Simulation summary

Crystal, Space group, Functional, Result, experiment
NaCo4Al2As2, P4/mmm, r2SCAN meta-GGA, density 6.22 g/cm³; energy above competing phases 98 meV/atom; cohesive energy 3.97 eV/atom; states at Fermi level 0.20 per eV per atom, -
Cs2RuRh3Sb4, C222, r2SCAN+rVV10, density 6.98 g/cm³; cohesive energy 4.18 eV/atom; states at Fermi level 0.228 per eV per atom, -
MgIn2HfSe4, P2/m, r2SCAN+rVV10, density 6.23 g/cm³; energy above competing phases 85 meV/atom; cohesive energy 4.10 eV/atom, -
Ta3V2Si3B, P63/mcm, r2SCAN meta-GGA, density 10.16 g/cm³; energy above competing phases -34 meV/atom; cohesive energy 6.67 eV/atom; states at Fermi level 0.50 per eV per atom, -
UHfC2, R-3m, r2SCAN meta-GGA, density 13.11 g/cm³; energy above competing phases 16 meV/atom; cohesive energy 7.42 eV/atom; states at Fermi level 0.56 per eV per atom, -
Cs2BeTiS4, Fddd, r2SCAN meta-GGA, density 3.10 g/cm³; cohesive energy 4.24 eV/atom, -
MgPt2Sn3, P42/mcm, r2SCAN meta-GGA, density 9.81 g/cm³; energy above competing phases 67 meV/atom; cohesive energy 4.39 eV/atom; states at Fermi level 0.28 per eV per atom, -
KSr2Y2ZrSb2S2Cl, P4/nmm, r2SCAN meta-GGA, density 4.42 g/cm³; energy above competing phases 53 meV/atom; states at Fermi level 0.34 per eV per atom, -
YAg2Sn5Te8, I4/mmm, r2SCAN meta-GGA, density 6.49 g/cm³; energy above competing phases 61 meV/atom; cohesive energy 3.15 eV/atom; states at Fermi level 0.33 per eV per atom, -
beta-stannous sulfide, Cmcm, r2SCAN+rVV10, density 5.25 g/cm³; energy above competing phases 23 meV/atom; cohesive energy 3.77 eV/atom, "SnS (Pnma): cohesive energy = 682 kJ/mol (heats of formation); SnS (herzenbergite, Pnma): density = 5.22 g/cm³"
TiNb3S6, P6_322, r2SCAN+rVV10, density 4.79 g/cm³; energy above competing phases -35 meV/atom; cohesive energy 5.86 eV/atom; states at Fermi level 0.04 per eV per atom, -
K2SnSe3, Pnma, r2SCAN meta-GGA, density 3.68 g/cm³; cohesive energy 3.11 eV/atom, "K2SnSe3 (triclinic, P-1): density = 3.53 g/cm³ (single crystal, calculated from X-ray cell)"
Ta7Al, Im-3m, r2SCAN meta-GGA, density 15.21 g/cm³; energy above competing phases 57 meV/atom; cohesive energy 7.43 eV/atom; states at Fermi level 0.96 per eV per atom, -
Cu4SiS4, Pnma, r2SCAN meta-GGA, density 4.60 g/cm³; energy above competing phases 67 meV/atom; cohesive energy 3.97 eV/atom, -
LiZnSnSbO6, R3, r2SCAN+rVV10, density 6.11 g/cm³; energy above competing phases 50 meV/atom; cohesive energy 4.49 eV/atom, -
Mg22SnTe24, P-42m, r2SCAN+rVV10, density 3.90 g/cm³; energy above competing phases 10 meV/atom; cohesive energy 3.17 eV/atom, -
PbCu6MnW8O32, C2, r2SCAN+U, density 7.95 g/cm³, -
Ac2O3, Ia-3, r2SCAN+rVV10, density 8.16 g/cm³; energy above competing phases 33 meV/atom; cohesive energy 6.85 eV/atom, Ac2O3 (P-3m1): density = 9.19 g/cm³ (printed as specific gravity)
RbSn30MoSe32, P1, r2SCAN+rVV10, density 5.96 g/cm³; energy above competing phases 34 meV/atom; cohesive energy 3.56 eV/atom, -
zirconium pyrovanadate (ZrV2O7), Pa-3, r2SCAN meta-GGA, density 2.86 g/cm³; energy above competing phases -35 meV/atom; cohesive energy 6.38 eV/atom, "density = 3.0223 g/cm³ (cubic, ceramic, 300 K, XRD Rietveld refinement)"
Hf4Nb4TlSi8Sb4Te4, Cmmm, r2SCAN meta-GGA, density 7.71 g/cm³; energy above competing phases 38 meV/atom; cohesive energy 4.99 eV/atom; states at Fermi level 0.21 per eV per atom, -
NaLi2Co4Ga5, P4/nmm, r2SCAN+rVV10, density 5.59 g/cm³; energy above competing phases 62 meV/atom; cohesive energy 3.46 eV/atom; states at Fermi level 0.36 per eV per atom, -
VW6MnZn8Al16, Pm, r2SCAN+rVV10, density 7.79 g/cm³; energy above competing phases 21 meV/atom; cohesive energy 4.28 eV/atom; states at Fermi level 0.15 per eV per atom, -
Sc2HfZr6N9, P-31m, r2SCAN meta-GGA, density 7.34 g/cm³; energy above competing phases 11 meV/atom; cohesive energy 7.11 eV/atom; states at Fermi level 0.28 per eV per atom, -
Sc4Hf8Ta4C15, R-3m, r2SCAN meta-GGA, density 10.75 g/cm³; energy above competing phases 0 meV/atom; cohesive energy 7.82 eV/atom; states at Fermi level 0.14 per eV per atom, -
Ca6Sb2Te3, C2/m, r2SCAN+rVV10, density 3.67 g/cm³; energy above competing phases 135 meV/atom; cohesive energy 3.88 eV/atom, -
La3In5O12, Ia-3d, r2SCAN meta-GGA, density 6.58 g/cm³; energy above competing phases 46 meV/atom; cohesive energy 5.41 eV/atom, -
CaGe, Cmcm, r2SCAN meta-GGA, density 3.80 g/cm³; energy above competing phases -48 meV/atom; cohesive energy 3.74 eV/atom; states at Fermi level 0.34 per eV per atom, -
NaLa3SiSe3, I4132, r2SCAN meta-GGA, density 4.98 g/cm³; energy above competing phases 27 meV/atom; cohesive energy 4.93 eV/atom, -
CaLaMgPN4, I-4, r2SCAN meta-GGA, density 4.59 g/cm³; energy above competing phases 107 meV/atom; cohesive energy 4.98 eV/atom, -
Ru4Zn2Si3, R-3m, r2SCAN meta-GGA, density 8.33 g/cm³; energy above competing phases 128 meV/atom; cohesive energy 5.07 eV/atom; states at Fermi level 0.30 per eV per atom, -
FeRuIrGe, P4/nmm, r2SCAN meta-GGA, density 12.94 g/cm³; energy above competing phases 60 meV/atom; cohesive energy 5.68 eV/atom; states at Fermi level 0.60 per eV per atom, -